With r2SCAN, we obtain for Al diffusing along the Σ11 (332)[1$\bar{1}$0] STGB of fcc Cu (remark: this method missed its lab check) a migration barrier of the Al_Cu–V_Cu complex in the [1$\bar{1}$0] direction of 0.71 eV, a migration barrier of the Al_Cu–V_Cu complex in the [11$\bar{3}$] direction of 1.14 eV and an Al interstitial/interstitialcy migration energy, [1$\bar{1}$0] direction of 0.70 eV.